Simulation summary

HSE06 gives cubic GaMn2Nb (Fm-3m) (collinear AFM, moments changing sign from one (001) plane to the next) a density of states within about 0.4 eV of the Fermi energy of 0.443 states/eV per atom, a spin polarization ratio near the Fermi energy of -13.32 % and a maximum local spin moment of 4.172 μB. WC predicts that monoclinic Sn2TiWSe8 (C2/m) has a density of states within about 0.4 eV of the Fermi energy of 0.510 states/eV per atom. r2SCAN+SOC gives trigonal Al4Ga2N5P (P3m1) a density of states within about 0.4 eV of the Fermi energy of 0.042 states/eV per atom. PBEsol gives tetragonal Au6PNbS8 (P-4m2) a density of states within about 0.4 eV of the Fermi energy of 0.129 states/eV per atom. vdW-DF2 predicts that tetragonal Al8Ru5CoPt2 (I4/mmm) ((100) in-plane biaxial strain of -1%) has a density of states within about 0.4 eV of the Fermi energy of 0.474 states/eV per atom. HSE06 predicts that monoclinic Sn3TiS4Te4 (C2) ((100) in-plane biaxial strain of +1.5%) has a density of states within about 0.4 eV of the Fermi energy of 0.236 states/eV per atom. PBEsol predicts that orthorhombic Pd3Rh3ScY5 (Imm2) has a density of states within about 0.4 eV of the Fermi energy of 0.553 states/eV per atom. PBEsol+U gives orthorhombic Ga2ZnLu9 (Cmmm) a density of states within about 0.4 eV of the Fermi energy of 0.999 states/eV per atom.